1. amorphous InGaZnO4 (cooled at 270 K/ps), O atom (bonded to 1 In, 2 Ga and 1 Zn; 2.68 Å from the defect) at an O vacancy holding two H (charge +2; as one H on metal and a hydroxyl; the missing O was bonded to 2 In and 2 Zn; nearest metals Zn at 1.7 Å, Zn at 1.9 Å, In at 2.9 Å, In at 3.4 Å and Ga at 3.5 Å): DFT-r2SCAN (remark: such values missed their lab check; a learned potential made the glass; includes a lasting rearrangement of the glass) quadrupole coupling C_Q of ¹⁷O 2.86 MHz, field-gradient asymmetry η 0.44